We ran r²SCAN on Cu2Si2As3P (space group Pmn2_1) and found that its heat of formation is -0.09 eV per atom.

We ran Boltzmann equation in r2SCAN, with O's mass set to 32.3 on PtSn3O8 (platinum tin oxide) (space group Cmmm) (temperature: 300, mass of: O, mass: 32.3) and found that its relative coherence contribution to the lattice thermal conductivity at room temperature (BTE, r2SCAN, one element's mass changed) is 1.06 %, its r2SCAN BTE 4ph share of heat-carrying phonon scattering at room temperature with mass substitution on one element is 8.0 %, its Λ50 at room temperature (phonon BTE, r2SCAN, mass of one element changed) is 69.5 nm, its lattice thermal conductivity along the a axis at room temperature from the Boltzmann transport equation in r2SCAN with the atomic mass of one element changed is 23.91 W/m-K, its r2SCAN lattice thermal conductivity κ_lat in the b direction at room temperature from the Boltzmann transport equation with one element's mass altered is 23.09 W/m-K and its κph ∥ c (300 K, phonon BTE, DFT-r2SCAN, modified mass for one element) is 38.18 W/m-K.

When CuGa2F7 (copper gallium fluoride) (space group C2/c) is calculated with r2SCAN+D4, the heat of formation is -2.54 eV per atom.

We ran r2SCAN+rVV10 on sodium tin trichloride (NaSnCl3) (space group R3c) and found that its atomic volume is 28.3 A^3/atom.

When Dy2PS (space group R-3m) is calculated with r²SCAN, the polarised reflectance contrast ΔR at 633 nm is 4 points, the mean interband contribution to Im ε between 800 and 2500 nm is 2.0, the average C_abs/V of a small sphere in water (λ = 700–1350 nm) is 32.1 μm² per μm³ and the average C_abs/V of a small sphere in water (λ = 400–700 nm) is 9.2 μm² per μm³.

We ran HSE on LaSmTa2O8 (lanthanum samarium tantalum oxide) (space group P2_1) (remark: 4f levels left out) and found that its computed minimum direct band gap is 5.32 eV and its computed energy gap including spin-orbit interaction is 5.10 eV.

We ran r²SCAN on the (112) surface of Hf3Sb2O9 (space group C2) (remark: perhaps lowered by a distortion) and found that its surface energy γ is 0.61 J m-2.

We ran r2SCAN+U on Ba3CdCo2O6 (barium cadmium cobalt oxide) (space group Pnma) and found that its maximum local magnetic moment is 2.44 μ_B, its magnetisation μ0M is 0.00 T and its energy change from FM to the most stable non-FM ordering is -54 meV per magnetic atom.

When Ni2Be11 intermetallic (space group I-43m) is calculated with r²SCAN, the magnetic moment is 0.00 μB per atom.

We ran r²SCAN on SrCu9Al4 intermetallic (space group I4/mcm) and found that its heat of formation is -0.25 eV per atom.

We ran r2SCAN+U+rVV10 on CuCoO2 delafossite (temperature: 300) and found that its lattice thermal conductivity along the most conductive direction at room temperature (BTE, r2SCAN+U) is 125.21 W/m-K, its average lattice thermal conductivity of the isotopically pure crystal at room temperature (BTE, r2SCAN+U) is 128.03 W/m-K, its four-phonon scattering fraction for heat-carrying modes at room temperature from the Boltzmann transport equation with r2SCAN+U is 12.0 %, its phonon mean free path at 50% cumulative lattice thermal conductivity at room temperature (BTE, r2SCAN+U) is 149.7 nm, its BTE-calculated LTC along the a axis at room temperature using r2SCAN+U is 125.21 W/m-K and its lattice thermal conductivity along the b axis at room temperature (BTE, r2SCAN+U) is 125.21 W/m-K.

We ran phonons alone in r2SCAN, at 300 K on Ni2GaAl (space group P-6m2) (spin-orbit: if heavy) and found that its phonon-limited electrical resistivity at room temperature (r2SCAN, including any spin-orbit correction) is 7.66 micro-ohm cm and its r2SCAN electron mean free path at room temperature, including any spin-orbit correction is 16.5 nm.

When Cs8AuTl6In5 (space group C2/c) is calculated with HSE, the computed minimum direct band gap is 0.79 eV and the computed energy gap including spin-orbit interaction is 0.56 eV.

When the (001) surface plane of LiRhPdSb (lithium rhodium palladium antimonide) (space group P4/nmm) is calculated with r²SCAN, the surface energy γ is 1.01 J m-2.

When the (20-1) surface plane of Nd2O2(SO4) (space group C2/c) is calculated with r2SCAN+rVV10, the surface energy γ is 0.96 J m-2.

We ran r²SCAN on La5Bi2O12 (lanthanum bismuth oxide) (space group C2/m) and found that its minimum plasma frequency over polarization directions is 0.45 eV, its intermediate principal plasma energy normalized to the largest is 0.29, its flat-surface solar absorptance is 84 %, its visible light transmission (VLT) at 10 nm film thickness is 91 %, its −ε′/ε″ (633 nm) is 0.00 and its reflectance R at λ = 633 nm is 14 %.